| formula | space group | system | method | electron band mass [m_e] |
|---|---|---|---|---|
| ZrHfO₄ | P2/c | cell parameters taken from ZrTiO₄ | PBE | 0.65 |